Computed values

Cu_3 on the (101) surface of α-cristobalite SiO<sub>2</sub> bearing 4.9 F atoms per nm², most stable isomer not lying flat on the surface
functional: r2SCAN+rVV10
smallest Cu-Cu separation within the cluster: 2.25 Å
nearest-neighbour distance to surface O: 2.05 Å
sum of the Bader charges of the cluster atoms: 0.06 e
Hirshfeld net spin population N↑ − N↓ of the cluster: 0.9 Bohr magnetons
adhesion energy relative to the free cluster frozen in its supported geometry (positive = bound): 0.79 eV

a 2-atom Cu cluster on bare Si(100), with buckled dimers (p(2×2)), lowest heaped or upright form
functional: r2SCAN+rVV10
remark: may include a change of the surface itself; an atom lies within the surface
smallest Cu-Cu separation within the cluster: 2.55 Å
nearest-neighbour distance to surface Si: 2.35 Å
sum of the Bader charges of the cluster atoms: 0.07 e
Hirshfeld net spin population N↑ − N↓ of the cluster: 0.0 Bohr magnetons
adhesion energy relative to the free cluster frozen in its supported geometry (positive = bound): 4.90 eV